hexagonal Ca3BAsO3 [P63/mmc, hexagonal]; GGA-PBEsol; θD from the mean sound velocity: 491.5 K
monoclinic WAuSe4 [P2/m, monoclinic]; SevenNet-0 (machine-learned potential) (remark: doubtful: it relaxed to a cell whose proportions differ from the given one's by over 8%); θD from the mean sound velocity: 131.1 K